DFT results

At the r2SCAN+U level, Cs2 F6 Mn1 Na1 in #12 shows a conduction-band effective mass of 22.00 m_e.

At the r2SCAN+U+rVV10 level, AgVBr4 in C2/c shows a conduction-band effective mass of 5.50 m_e.

At the r2SCAN+rVV10 level, Cu1 La1 Se3 Sr1 in #62 shows a conduction-band effective mass of 0.56 m_e.

At the r2SCAN+rVV10 level, Al1 Fr1 Se2 in #15 shows a conduction-band effective mass of 0.25 m_e.

According to DFT-r2SCAN, La2 O1 Se2 in #72 has a conduction-band effective mass of 0.45 m_e.

According to r2SCAN+rVV10, P2 Se6 Sn2 in #14 has a conduction-band effective mass of 0.58 m_e.

According to r2SCAN+U+rVV10, Br6 Cr1 K1 Mg1 in #163 has a conduction-band effective mass of 17.00 m_e.

At the r2SCAN+rVV10 level, Au1 Fr1 Mg1 S2 in #67 shows a conduction-band effective mass of 0.45 m_e.

According to r2SCAN+rVV10, Bi2 Rb3 S6 Sc1 in #12 has a conduction-band effective mass of 0.61 m_e.

According to r2SCAN+rVV10, C20H19N in #2 has a conduction-band effective mass of 4.60 m_e.

At the r2SCAN+rVV10 level, C6H4B2O4 in #61 shows a conduction-band effective mass of 8.50 m_e.

At the DFT-r2SCAN level, Ba1 Cr1 O4 in #88 shows a conduction-band effective mass of 4.00 m_e.